Calculated properties

A neutral S-on-Pt antisite in a sheet of Hf₂Pt₂S₃Se₅ (36-atom supercell) was studied in DFT (r2SCAN) (remark: doubtful), where its electron affinity equals 5.00 eV.
Within MACE-MPA-0 (machine-learned potential), cubic Laves phase EuIr₂ is found to have an energy of formation of -0.50 eV per atom.
A Ga-for-In substitution (site 2 of 4) in In₇P₅As₂ in I-4m2, No. 119 (substituted fraction x = 1/14) was studied in DFT (r2SCAN), where its lattice constant a equals 4.197 Å, its lattice constant c equals 41.47 Å, its mean distance from the doped site to its 4 nearest neighbours equals 2.437 Å and its change in volume per atom equals -1.619 %.
Mn₂Fe₄Ni(0001) in R-3m, No. 166 (t_film = 13.9 Å) was studied in MEAM (force field), where its surface energy equals 2.09 J/m².
A Pb-for-As substitution (site 2 of 3) in Ca₂Pt₃CuAs₄ in C222, No. 21 (substituted fraction x = 1/12) was studied in optB88-vdW (remark: doubtful: it includes the strain energy of another functional's geometry), where its substitution energy equals 1.03 eV.
WAu(110) in Pm-3m, No. 221 (t_film = 4.5 Å) was studied in DFT (r2SCAN), where its mean distance to the nearest neighbour equals 2.699 Å, its distance between the film's outermost nuclei equals 3.016 Å and its shortest distance between two atoms equals 2.668 Å.
A C-for-P substitution (site 2 of 2) in Nb₂AsP in C2, No. 5 (substituted fraction x = 1/9) was studied in DFT (PBEsol), where its substitution energy equals 2.88 eV.
Within PBEsol+D3(BJ), GaAlAs₂ in P3m1, No. 156 is found to have a calculated widest gap near the Fermi level of 0.848 eV and a calculated gap between filled and empty levels of 0.848 eV.
Within r²SCAN+rVV10, TiMn₂S₆ in P-3m1, No. 164 is found to have a density of states within about 0.4 eV of the Fermi level of 0.142 states/eV per atom, a spin polarisation near the Fermi level of 26.42 % and a largest spin moment on one atom of 3.134 μB.
Within DFT (r2SCAN), RuIr₂ in Immm, No. 71 is found to have a density of states within about 0.4 eV of the Fermi level of 0.867 states/eV per atom.
MnBi₂S₄ in P-1, No. 2 was studied in Hartree-Fock (remark: not the ground state), where its largest spin moment on one atom equals 4.722 μB.
Within hybrid DFT (HSE06), a Bi-for-Te substitution (site 2 of 2) in Zn₄S₃Te in R3m, No. 160 (substituted fraction x = 1/6) is found to have a calculated gap between filled and empty levels of 0.000 eV.
Within optB88-vdW, a neutral La-on-Ga antisite (site 2 of 3) in La₂Ir₃AgGa₄ in P-4m2, No. 115 (pure-element reservoirs, 30-atom supercell) (remark: doubtful: it includes the strain energy of another functional's geometry) is found to have a defect formation energy of 0.88 eV.
Within hybrid DFT (HSE06), ZrPd₂Si₂(010) in Cmc2₁, No. 36 (t_film = 11.2 Å) (remark: doubtful: it includes the strain energy of another functional's geometry) is found to have a surface energy of 1.94 J/m².
A Pb-for-Mo substitution (next to 6 Mo and 2 Ta) in TaMo₈ in I4/mmm, No. 139 (substituted fraction x = 1/24) was studied in r²SCAN+SOC, where its density of states within about 0.4 eV of the Fermi level equals 0.566 states/eV per atom.
Within DFT (r2SCAN), LaPtInGa₂(100) in P4/nmm, No. 129 (t_film = 8.8 Å) is found to have a work function of 4.03 eV.